Calculated properties

| formula | symmetry | functional | 5p orbital population per In atom (occupied states) | E_F-referenced center of mass of the occupied In 5p partial DOS [eV] | 4s orbital population per Ga atom (occupied states) | E_F-referenced center of mass of the occupied Ga 4s partial DOS [eV] | 4p orbital population per Ga atom (occupied states) | E_F-referenced center of mass of the occupied Ga 4p partial DOS [eV] |
|---|---|---|---|---|---|---|---|---|
| tetragonal BaPd2In2Ga | No. 123 | r2SCAN | 2.2 | -2.30 | 1.3 | -6.64 | 2.2 | -3.01 |